Computed values

orthorhombic BaHg2 [Imma, No. 74], zinc dopant on a mercury site, 1 out of 16; PET-OMAD-S (machine-learned potential); substitutional energy: 0.52 eV
Y4RuPt3 [P4/mmm], Hf substituting for Y (14-fold site), 1 in 16; rMS-RPBEl (remark: doubtful: it includes the strain energy of another functional's geometry); substitutional energy: -0.31 eV
monoclinic Ag2Zn8Ga [C2/m, No. 12], (100)-oriented surface, 13.4 Å thin film; HSE12; workfunction: 4.06 eV
orthorhombic Sc4PdGa3 [Pmm2, No. 25], hafnium dopant on a scandium site (next to 7 Ga), 1 out of 16; r²SCAN; density of states within about 0.4 eV of the Fermi energy: 0.698 states/eV per atom
tetragonal Cs2PdH4 [P4_2/mnm, No. 136], (100)-oriented surface, 12.2 Å thin film; WC; γ_surf: 0.19 J/m²
hexagonal Co5Ni [P-62m, No. 189]; r²SCAN; lattice parameter a: 4.287 Å; lattice constant c: 3.992 Å; mass density: 9.235 g/cc; ⟨d_NN⟩: 2.454 Å; shortest interatomic distance: 2.454 Å
AgCuAl6 [Fm-3m]; HSE12 (remark: doubtful); density of states within about 0.4 eV of the Fermi energy: 0.333 states/eV per atom
1T-ZrTe2 [P-3m1], Ag substituting for Zr, 1 in 9; optB88-vdW; density of states within about 0.4 eV of the Fermi energy: 0.423 states/eV per atom
cubic IrPd7 [Fm-3m, No. 225], neutral palladium vacancy (next to 2 Ir and 10 Pd), Ir-rich case, periodic cell with 32 atoms; MACE-MPA-0 (machine-learned potential); E_f: 1.39 eV
monoclinic Ta3WN4 [C2, No. 5]; MACE-MPA-0 (machine-learned potential); formation energy from the elements: -0.80 eV/atom
monoclinic Ti3Nb3Ta2C6 [Pm, No. 6]; r2SCAN+SOC (remark: doubtful: it includes the strain energy of another functional's geometry); formation energy from the elements: -0.79 eV/atom
SrAg6Zn6 [C2/m], neutral Ag interstitial, 26-atom cell, from the pure elements; GGA-PBEsol; E_f: 1.85 eV
tetragonal HfRuNiSi2 [I-4m2, No. 119]; GGA-PBEsol; minimum optical phonon frequency ω_min at the Γ point (imaginary modes negative): 116.0 cm-1
tetragonal YBiO2F2 [P-4m2, No. 115], neutral bismuth vacancy, calculated in a cell of 24 atoms; HSE06; computed max. energy gap near E_F: 3.054 eV; computed energy gap between occupied and unoccupied states: 0.000 eV; total magnetic moment per cell: 1 μB; largest on-site spin moment: 0.090 μB
cubic Ni3Ag5Au4In4 [P-43m, No. 215]; HSE06 (remark: doubtful: it includes the strain energy of another functional's geometry); formation energy from the elements: -0.05 eV/atom
monoclinic ordered CdS0.2Te0.8 [Cm, No. 8], (010)-oriented surface, 9.0 Å thin film; HSE06; computed band gap: 2.23 eV